Q: What does r2SCAN meta-GGA give for an atomically thin sheet of In2TeS (remark: doubtful)?
A: The IP is 5.85 eV.

Task: estimate the BLYP result for SiSn(010) surface [Imm2] (8.4 Å thick hydrogen-passivated film).
Answer: IP 3.95 eV

Task: estimate the GGA-PBE result for RbMnBr3(10-10) surface [P63/mmc] (13.2-Å-thick slab).
Answer: IP 4.67 eV

Q: What does HSE06@PBE give for 2H-AlP(10-10) surface (10.0-Å-thick slab)?
A: The IP is 6.15 eV.

Q: What does RPBE give for rock-salt SrTe(110) surface (11.9-Å-thick slab)?
A: The IP is 3.97 eV.

Task: estimate the PBE+D3(BJ) result for a sheet of HfNI [R-3m] (2 layers).
Answer: IP 4.96 eV

Task: estimate the GGA-PBE result for Sb4Te3Se3(010) surface [Cm] (4.1-Å-thick slab).
Answer: IP 4.48 eV

Task: estimate the PBE+D3 result for Zn3S2Se(010) surface [Cc] (5.7-Å-thick slab).
Answer: IP 5.86 eV